{"formula": "In2ZrY", "sg": "#65", "xc": "r²SCAN", "plasma energy [eV]": 3.99, "RMS Fermi velocity [×10⁵ m/s]": 5.07, "resistivity–mean free path product (ρλ) [×10⁻¹⁶ Ω m²]": 17.1, "lowest plasma frequency ωp [eV]": 3.23, "ωp,max [eV]": 4.36, "ρλ product along the best axis [×10⁻¹⁶ Ω m²]": 13.8}
{"formula": "Mn3CaN3", "sg": "#11", "xc": "r²SCAN", "plasma energy [eV]": 2.09, "RMS Fermi velocity [×10⁵ m/s]": 2.73, "resistivity–mean free path product (ρλ) [×10⁻¹⁶ Ω m²]": 31.5, "lowest plasma frequency ωp [eV]": 0.76, "ωp,max [eV]": 3.29, "ρλ product along the best axis [×10⁻¹⁶ Ω m²]": 12.8}
{"formula": "Zr3Ni7As4", "sg": "C2/m", "xc": "r²SCAN", "plasma energy [eV]": 2.07, "RMS Fermi velocity [×10⁵ m/s]": 2.05, "resistivity–mean free path product (ρλ) [×10⁻¹⁶ Ω m²]": 26.4, "lowest plasma frequency ωp [eV]": 1.60, "ωp,max [eV]": 2.35, "ρλ product along the best axis [×10⁻¹⁶ Ω m²]": 21.9}
{"formula": "Heusler Ni2NbGa", "sg": "Fm-3m", "xc": "r²SCAN", "plasma energy [eV]": 3.93, "RMS Fermi velocity [×10⁵ m/s]": 3.86, "resistivity–mean free path product (ρλ) [×10⁻¹⁶ Ω m²]": 12.5}
{"formula": "PtCoS4", "sg": "#12", "xc": "r²SCAN+rVV10", "plasma energy [eV]": 3.31, "RMS Fermi velocity [×10⁵ m/s]": 5.34, "resistivity–mean free path product (ρλ) [×10⁻¹⁶ Ω m²]": 25.2, "lowest plasma frequency ωp [eV]": 2.47, "ωp,max [eV]": 3.87, "ρλ product along the best axis [×10⁻¹⁶ Ω m²]": 18.2}
{"formula": "TaTi15O32", "sg": "#115", "xc": "r²SCAN+U", "plasma energy [eV]": 1.45, "RMS Fermi velocity [×10⁵ m/s]": 3.04, "resistivity–mean free path product (ρλ) [×10⁻¹⁶ Ω m²]": 74.3, "lowest plasma frequency ωp [eV]": 0.46, "ωp,max [eV]": 1.75, "ρλ product along the best axis [×10⁻¹⁶ Ω m²]": 52.3}
{"formula": "PdBa6N2", "sg": "#12", "xc": "r²SCAN+rVV10", "plasma energy [eV]": 1.36, "RMS Fermi velocity [×10⁵ m/s]": 2.71, "resistivity–mean free path product (ρλ) [×10⁻¹⁶ Ω m²]": 76.8, "lowest plasma frequency ωp [eV]": 1.08, "ωp,max [eV]": 1.52, "ρλ product along the best axis [×10⁻¹⁶ Ω m²]": 61.1}
{"formula": "MnNi2Ge", "sg": "#123", "xc": "r²SCAN", "plasma energy [eV]": 3.66, "RMS Fermi velocity [×10⁵ m/s]": 3.77, "resistivity–mean free path product (ρλ) [×10⁻¹⁶ Ω m²]": 15.5, "lowest plasma frequency ωp [eV]": 2.62, "ωp,max [eV]": 5.13, "ρλ product along the best axis [×10⁻¹⁶ Ω m²]": 8.53}
{"formula": "Zn12Lu", "sg": "#139", "xc": "r²SCAN", "plasma energy [eV]": 5.95, "RMS Fermi velocity [×10⁵ m/s]": 10.8, "resistivity–mean free path product (ρλ) [×10⁻¹⁶ Ω m²]": 15.6, "lowest plasma frequency ωp [eV]": 5.24, "ωp,max [eV]": 7.16, "ρλ product along the best axis [×10⁻¹⁶ Ω m²]": 11.1}
{"formula": "CuTiGeSi", "sg": "#129", "xc": "r²SCAN", "plasma energy [eV]": 3.88, "RMS Fermi velocity [×10⁵ m/s]": 4.15, "resistivity–mean free path product (ρλ) [×10⁻¹⁶ Ω m²]": 14.5, "lowest plasma frequency ωp [eV]": 3.32, "ωp,max [eV]": 4.14, "ρλ product along the best axis [×10⁻¹⁶ Ω m²]": 13.1}
{"formula": "HfRhPdGa", "sg": "F-43m", "xc": "r²SCAN", "plasma energy [eV]": 4.76, "RMS Fermi velocity [×10⁵ m/s]": 4.82, "resistivity–mean free path product (ρλ) [×10⁻¹⁶ Ω m²]": 11.0}
{"formula": "Ir5B4", "sg": "P63/mmc", "xc": "r²SCAN", "plasma energy [eV]": 4.77, "RMS Fermi velocity [×10⁵ m/s]": 5.41, "resistivity–mean free path product (ρλ) [×10⁻¹⁶ Ω m²]": 12.5, "lowest plasma frequency ωp [eV]": 4.61, "ωp,max [eV]": 5.08, "ρλ product along the best axis [×10⁻¹⁶ Ω m²]": 10.5}
{"formula": "WV6Nb", "sg": "#38", "xc": "r²SCAN", "plasma energy [eV]": 4.55, "RMS Fermi velocity [×10⁵ m/s]": 2.97, "resistivity–mean free path product (ρλ) [×10⁻¹⁶ Ω m²]": 7.72, "lowest plasma frequency ωp [eV]": 3.22, "ωp,max [eV]": 6.01, "ρλ product along the best axis [×10⁻¹⁶ Ω m²]": 4.62}
{"formula": "Al2PdIr", "sg": "#225", "xc": "r²SCAN", "plasma energy [eV]": 7.12, "RMS Fermi velocity [×10⁵ m/s]": 8.21, "resistivity–mean free path product (ρλ) [×10⁻¹⁶ Ω m²]": 8.51}
{"formula": "Ta6NiRu", "sg": "Pm-3", "xc": "r²SCAN", "plasma energy [eV]": 3.45, "RMS Fermi velocity [×10⁵ m/s]": 3.52, "resistivity–mean free path product (ρλ) [×10⁻¹⁶ Ω m²]": 15.8}
{"formula": "Ga3Co4Cr", "sg": "#123", "xc": "r²SCAN", "plasma energy [eV]": 2.76, "RMS Fermi velocity [×10⁵ m/s]": 2.64, "resistivity–mean free path product (ρλ) [×10⁻¹⁶ Ω m²]": 22.1, "lowest plasma frequency ωp [eV]": 1.10, "ωp,max [eV]": 3.29, "ρλ product along the best axis [×10⁻¹⁶ Ω m²]": 15.5}
{"formula": "Ag2PtPd9", "sg": "#123", "xc": "r²SCAN", "plasma energy [eV]": 5.22, "RMS Fermi velocity [×10⁵ m/s]": 3.75, "resistivity–mean free path product (ρλ) [×10⁻¹⁶ Ω m²]": 8.83, "lowest plasma frequency ωp [eV]": 5.13, "ωp,max [eV]": 5.27, "ρλ product along the best axis [×10⁻¹⁶ Ω m²]": 8.77}
{"formula": "MnMoTaTi", "sg": "#216", "xc": "r²SCAN", "plasma energy [eV]": 4.02, "RMS Fermi velocity [×10⁵ m/s]": 3.23, "resistivity–mean free path product (ρλ) [×10⁻¹⁶ Ω m²]": 10.8}
{"formula": "BaIn(AsO4)2", "sg": "C2/m", "xc": "r²SCAN", "plasma energy [eV]": 1.08, "RMS Fermi velocity [×10⁵ m/s]": 1.38, "resistivity–mean free path product (ρλ) [×10⁻¹⁶ Ω m²]": 67.6, "lowest plasma frequency ωp [eV]": 0.32, "ωp,max [eV]": 1.74, "ρλ product along the best axis [×10⁻¹⁶ Ω m²]": 29.8}
{"formula": "AuPt2Ba5", "sg": "#63", "xc": "r²SCAN", "plasma energy [eV]": 1.80, "RMS Fermi velocity [×10⁵ m/s]": 3.82, "resistivity–mean free path product (ρλ) [×10⁻¹⁶ Ω m²]": 60.9, "lowest plasma frequency ωp [eV]": 1.16, "ωp,max [eV]": 2.33, "ρλ product along the best axis [×10⁻¹⁶ Ω m²]": 36.9}
{"formula": "Mn2F5", "sg": "#15", "xc": "r²SCAN+U", "plasma energy [eV]": 0.93, "RMS Fermi velocity [×10⁵ m/s]": 2.07, "resistivity–mean free path product (ρλ) [×10⁻¹⁶ Ω m²]": 128, "lowest plasma frequency ωp [eV]": 0.06, "ωp,max [eV]": 1.58, "ρλ product along the best axis [×10⁻¹⁶ Ω m²]": 46.0}
{"formula": "Ga4IrNiSr2", "sg": "#38", "xc": "r²SCAN", "plasma energy [eV]": 3.87, "RMS Fermi velocity [×10⁵ m/s]": 5.16, "resistivity–mean free path product (ρλ) [×10⁻¹⁶ Ω m²]": 18.2, "lowest plasma frequency ωp [eV]": 2.79, "ωp,max [eV]": 4.82, "ρλ product along the best axis [×10⁻¹⁶ Ω m²]": 12.2}
{"formula": "Ga4Co2Sc3", "sg": "#12", "xc": "r²SCAN", "plasma energy [eV]": 2.06, "RMS Fermi velocity [×10⁵ m/s]": 2.28, "resistivity–mean free path product (ρλ) [×10⁻¹⁶ Ω m²]": 28.6, "lowest plasma frequency ωp [eV]": 1.48, "ωp,max [eV]": 2.31, "ρλ product along the best axis [×10⁻¹⁶ Ω m²]": 23.6}
{"formula": "ScZrTa2C4", "sg": "I4/mmm", "xc": "r²SCAN", "plasma energy [eV]": 5.08, "RMS Fermi velocity [×10⁵ m/s]": 7.91, "resistivity–mean free path product (ρλ) [×10⁻¹⁶ Ω m²]": 15.1, "lowest plasma frequency ωp [eV]": 5.01, "ωp,max [eV]": 5.23, "ρλ product along the best axis [×10⁻¹⁶ Ω m²]": 14.2}
{"formula": "Pt6NiSc", "sg": "#123", "xc": "r²SCAN", "plasma energy [eV]": 4.07, "RMS Fermi velocity [×10⁵ m/s]": 3.15, "resistivity–mean free path product (ρλ) [×10⁻¹⁶ Ω m²]": 10.6, "lowest plasma frequency ωp [eV]": 3.84, "ωp,max [eV]": 4.17, "ρλ product along the best axis [×10⁻¹⁶ Ω m²]": 10.1}
{"formula": "GaCuPtTi", "sg": "#216", "xc": "r²SCAN", "plasma energy [eV]": 1.86, "RMS Fermi velocity [×10⁵ m/s]": 2.46, "resistivity–mean free path product (ρλ) [×10⁻¹⁶ Ω m²]": 36.1}
{"formula": "YCaBa2Te4", "sg": "#10", "xc": "r²SCAN+rVV10", "plasma energy [eV]": 2.95, "RMS Fermi velocity [×10⁵ m/s]": 6.45, "resistivity–mean free path product (ρλ) [×10⁻¹⁶ Ω m²]": 36.7, "lowest plasma frequency ωp [eV]": 2.80, "ωp,max [eV]": 3.08, "ρλ product along the best axis [×10⁻¹⁶ Ω m²]": 34.3}
{"formula": "In5MnCa", "sg": "#123", "xc": "r²SCAN", "plasma energy [eV]": 5.38, "RMS Fermi velocity [×10⁵ m/s]": 8.46, "resistivity–mean free path product (ρλ) [×10⁻¹⁶ Ω m²]": 15.6, "lowest plasma frequency ωp [eV]": 4.94, "ωp,max [eV]": 6.18, "ρλ product along the best axis [×10⁻¹⁶ Ω m²]": 11.6}
{"formula": "MnNi14Sb", "sg": "P4/mmm", "xc": "r²SCAN", "plasma energy [eV]": 4.01, "RMS Fermi velocity [×10⁵ m/s]": 2.45, "resistivity–mean free path product (ρλ) [×10⁻¹⁶ Ω m²]": 11.0, "lowest plasma frequency ωp [eV]": 3.97, "ωp,max [eV]": 4.09, "ρλ product along the best axis [×10⁻¹⁶ Ω m²]": 10.8}
{"formula": "CaLa2HfAs4", "sg": "P2/m", "xc": "r²SCAN+rVV10", "plasma energy [eV]": 1.57, "RMS Fermi velocity [×10⁵ m/s]": 4.49, "resistivity–mean free path product (ρλ) [×10⁻¹⁶ Ω m²]": 93.1, "lowest plasma frequency ωp [eV]": 1.46, "ωp,max [eV]": 1.63, "ρλ product along the best axis [×10⁻¹⁶ Ω m²]": 88.0}
{"formula": "Ir19La5P12", "sg": "#189", "xc": "r²SCAN", "plasma energy [eV]": 1.03, "RMS Fermi velocity [×10⁵ m/s]": 1.33, "resistivity–mean free path product (ρλ) [×10⁻¹⁶ Ω m²]": 66.9, "lowest plasma frequency ωp [eV]": 0.69, "ωp,max [eV]": 1.49, "ρλ product along the best axis [×10⁻¹⁶ Ω m²]": 32.7}
{"formula": "Pt6NpB2", "sg": "#191", "xc": "r²SCAN", "plasma energy [eV]": 4.49, "RMS Fermi velocity [×10⁵ m/s]": 6.05, "resistivity–mean free path product (ρλ) [×10⁻¹⁶ Ω m²]": 15.6, "lowest plasma frequency ωp [eV]": 4.28, "ωp,max [eV]": 4.59, "ρλ product along the best axis [×10⁻¹⁶ Ω m²]": 14.9}